Calculated properties

R-3m MgCN2(01-12) on P-3m1 SnS2(0001) was studied in r2SCAN+rVV10, where its work of separation equals 0.313 J/m², its shortest distance across equals 3.09 Å and its interface dipole equals 0.128 eV.
Within r2SCAN with HSE06 band edges, a CaSi/CdS(0001) Schottky junction (remark: this method failed a lab check: a barrier's change between two contacts on one III–V crystal; this method failed a lab check: a barrier's change between two nitrides or other such compounds on Si or Ge) is found to have an electron barrier of -0.202 eV and a hole barrier of 2.37 eV.
face-centered cubic Pt(111) on orthorhombic CaNb₂O₄(010) was studied in r2SCAN+rVV10 (remark: this method failed a lab check: work of separation), where its work of separation equals 1.69 J/m².
Within r2SCAN+rVV10 with HSE06 band edges, orthorhombic Bi₂GeO₅(100) contacted by body-centered cubic K(100) (remark: this method failed a lab check: a barrier's change between two metals on one substrate) is found to have an electron barrier of 0.562 eV and a hole barrier of 2.97 eV.
Within r2SCAN+rVV10, cubic TiW(110) [bcc (110)] on cubic C(110) is found to have a shortest distance across of 2.06 Å.
Within r2SCAN+rVV10 with HSE06 band edges, the cubic MgAl₂O₄(100)/orthorhombic SrHfO₃(010) heterojunction, fit 2 is found to have a valence offset (film less substrate) of -0.915 eV and a conduction offset (film less substrate) of 0.613 eV.
Within r2SCAN+rVV10, rhombohedral PdCoO₂(01-12) on P-Ti₃AlC(100) is found to have a work of separation of 3.46 J/m², a shortest distance across of 1.85 Å and a contact potential of 0.695 eV.
CdIn2GeN4 (space group Pmn21) (carriers: electrons) was studied in HSE, where its electron mass in HSE06, in the lightest direction equals 0.13 mₑ, its electron mass in HSE06, in the heaviest direction equals 0.13 mₑ, its assured density-of-states mass of the electrons in HSE06 equals 0.13 mₑ, its complexity factor of the electrons in HSE06 equals 0.9, its assured complexity factor of the electrons in HSE06 equals 0.9 and its least vertical distance from the electrons' band to the next, near its edge, in HSE06, up to 5 eV equals 3.10 eV.
the Pa₂HfSiN₂(10-12) surface (space group P6₃/mmc) was studied in r²SCAN, where its work function equals 3.09 eV.
cubic NaCl(100) contacted by orthorhombic YGe₃(010) was studied in r2SCAN+rVV10 with HSE06 band edges (remark: this method failed a lab check: a barrier's change between two metals on one substrate), where its electron barrier equals 0.300 eV and its hole barrier equals 6.39 eV.
Fm-3m MgO(100) on I4/mmm Ba3In2O6(001) was studied in r2SCAN+rVV10, where its work of separation equals 0.814 J/m², its shortest distance across equals 2.12 Å and its interface dipole equals 1.37 eV.
Within r2SCAN+rVV10, cubic FeCo(110) on orthorhombic CaH₂(011) is found to have a shortest distance across of 1.72 Å and an interface dipole of 2.41 eV.
Within r2SCAN+rVV10 with HSE06 band edges, P63mc CdS(10-10) on P-3m1 Pd3P2S8(0001) is found to have a valence offset (film less substrate) of 0.875 eV and a conduction offset (film less substrate) of 0.542 eV.
Within r2SCAN+rVV10, YZrTe2 (space group P-3m1) is found to have a bulk modulus of 81 GPa.
the hexagonal BeO(10-10)/rhombohedral CuAlO₂(11-20) heterojunction was studied in r2SCAN+rVV10 with HSE06 band edges, where its valence offset (film less substrate) equals -3.15 eV and its conduction offset (film less substrate) equals 2.95 eV.
trirutile ZnSb₂O₆(101) contacted by tetragonal Ti₅Se₄(100) was studied in r2SCAN+rVV10 with HSE06 band edges (remark: this method failed a lab check: a barrier's change between two metals on one substrate), where its electron barrier equals -0.207 eV and its hole barrier equals 3.02 eV.